Computed values

crystal; space group; system; functional; remark; result; experiment
Hf4Pb4C5Ge3; P3m1; -; rev-vdW-DF2; -; density of states within about 0.4 eV of the Fermi energy 0.434 states/eV per atom; -
CSi5; P-3m1; -; PBE; -; density of states within about 0.4 eV of the Fermi energy 0.132 states/eV per atom; -
Ge2SbGaTe5; P3m1; -; LDA; -; density of states within about 0.4 eV of the Fermi energy 0.388 states/eV per atom; -
WTiHf2Si8; C222; shear strain of +3.38% between the [001] and [100] directions; r²SCAN; -; density of states within about 0.4 eV of the Fermi energy 0.285 states/eV per atom; -
Nb7TiN8; Cmmm; -; r²SCAN; -; density of states within about 0.4 eV of the Fermi energy 0.429 states/eV per atom; -
inverse trirutile Fe2TeO6; -; spin polarization neglected; PBEsol; -; density of states within about 0.4 eV of the Fermi energy 0.692 states/eV per atom; -
GeBiGa3Te7; P3m1; biaxially strained by -0.75% in the (0001) plane; r2SCAN+rVV10; doubtful: the average over energy may be far from the value at the Fermi level itself, and can even change the other way; density of states within about 0.4 eV of the Fermi energy 0.288 states/eV per atom; -
RuTiW2O8; P2/m; biaxially strained by +2% in the (001) plane; PBE; -; "density of states within about 0.4 eV of the Fermi energy 0.475 states/eV per atom; ΔE vs. the undeformed cell 6.417 meV atom⁻¹; average in-plane stress (tensile positive) 4.729 GPa"; -
K2Sr8Si3S5; Fmm2; -; TPSS; doubtful; density of states within about 0.4 eV of the Fermi energy 0.467 states/eV per atom; -
pyrite-type CuS2; -; under uniaxial strain of -3% in the [111] direction, other dimensions fixed; PBEsol; -; "density of states within about 0.4 eV of the Fermi energy 0.497 states/eV per atom; ΔE vs. the undeformed cell 7.643 meV atom⁻¹; axial stress under uniaxial loading (tensile positive) -5.111 GPa"; -
Co3Fe13; P4/mmm; -; WC; -; "density of states within about 0.4 eV of the Fermi energy 0.763 states/eV per atom; spin polarisation near the Fermi level 7.40 %; maximum atom-resolved spin moment 2.537 μ_B"; -
B13C2; R-3m; -; PBE; -; density of states within about 0.4 eV of the Fermi energy 0.208 states/eV per atom; -
V2HfH4; I41/a; -; PBE; -; density of states within about 0.4 eV of the Fermi energy 0.487 states/eV per atom; -
ordered CoGe0.5Si0.5; P21/c; -; WC; doubtful; density of states within about 0.4 eV of the Fermi energy 0.650 states/eV per atom; -
CdCo3N; Pm-3m; spin polarization neglected; LDA; -; density of states within about 0.4 eV of the Fermi energy 1.311 states/eV per atom; -
Re3P; I-42m; -; LAK; -; density of states within about 0.4 eV of the Fermi energy 0.537 states/eV per atom; -
Ru2Ca3O7; I4/mmm; lattice fixed to that of Sr3Ru2O7; PBEsol; -; "density of states within about 0.4 eV of the Fermi energy 0.506 states/eV per atom; spin polarisation near the Fermi level -10.60 %"; -
LiSr2Ge3; Pnnm; -2% uniaxial strain along [010]; PBE; -; density of states within about 0.4 eV of the Fermi energy 0.237 states/eV per atom; -
Ni2FeSe4; Fd-3m; -; LDA; -; density of states within about 0.4 eV of the Fermi energy 0.593 states/eV per atom; -
LiCr2O4; Fd-3m; on the lattice of LiMo2O4; PBEsol; doubtful: the average over energy may be far from the value at the Fermi level itself, and can even change the other way; density of states within about 0.4 eV of the Fermi energy 0.522 states/eV per atom; -
Nb; I4/mmm; -; PBE; -; density of states within about 0.4 eV of the Fermi energy 1.128 states/eV per atom; -
siderite (FeCO3); R-3c; (10-10)-layered antiferromagnetic order; PBEsol; -; "density of states within about 0.4 eV of the Fermi energy 0.723 states/eV per atom; maximum atom-resolved spin moment 3.334 μ_B; ΔE relative to the FM-initialized calculation 20.93 meV per Fe atom"; FeCO3 (calcite type, R-3c): ordered moment 5 μB (for Fe, neutron diffraction)
Co6MgP4; P-6m2; under uniaxial strain of +2% in the [0001] direction, other dimensions fixed; LAK; -; "density of states within about 0.4 eV of the Fermi energy 0.579 states/eV per atom; ΔE vs. the undeformed cell 4.076 meV atom⁻¹; axial stress under uniaxial loading (tensile positive) 5.971 GPa"; -
HfZrNbN3; P-3m1; -3% biaxial strain in the (0001) plane; PBEsol; -; "density of states within about 0.4 eV of the Fermi energy 0.322 states/eV per atom; ΔE vs. the undeformed cell 30.26 meV atom⁻¹; average in-plane stress (tensile positive) -14.70 GPa"; -